First-principles data

Within HSE06@PBE, wurtzite InP(11-20) (10.4 Å thick layer) is found to have an IP of 5.69 eV. As measured, InP (F-43m) has an ionisation energy of 5.85 eV.
The (100) surface of ZrLi in P4/nmm (7.5 Å film) was studied in DFT-PBE (remark: doubtful: it includes the strain energy of another functional's geometry), where its E_surf equals 1.15 J/m^2.